Computed values

PET-OMat-S (machine-learned potential) gives a Co-for-Mo substitution in gamma-molybdenum monocarbide (site fraction 1/18) a substitution energy of 2.37 eV.

PET-OMat-S (machine-learned potential) predicts that a Se-for-P substitution in K2AuP [No. 63] (site fraction 1/8) has a substitution energy of -0.56 eV.

HSE06 gives an Au-for-Co substitution in CoPd3Si4 [No. 6] (site fraction 1/4) (remark: doubtful: it includes the strain energy of another functional's geometry) a substitution energy of 1.20 eV.

PBEsol predicts that Eu substituting for Sr (next to 12 Rh and 6 Zn) in Sr2Rh5Zn5 [Pmmm] (1 in 4) has a substitution energy of -0.44 eV.